First-principles data

Calculations on the reaction O-H* + Ru(dmbd)(CO)3 → O-Ru(CO)3(dmbd·H)* (Ru(dmbd)(CO)3 = tricarbonyl(2,3-dimethylbutadiene)ruthenium) at a full inhibitor layer of bis(dimethylamino)dimethylsilane (bound by SiMe2(NMe2)2 + H* → SiC4H12N* + C2H7N; 2.1 per nm²) on amorphous SiO2 with 4.1 OH per nm² (1.45 nm² cell, gas at 10 Pa) with transition-state theory on rev-vdW-DF2//r2SCAN+rVV10 (remark: not checked against measurements; one patch of a glass that a learned potential made; the slab has a lower form; with estimated vibrations) yield a log10[k(250 °C)/s⁻¹] for the adsorbed precursor state reacting of -16.0.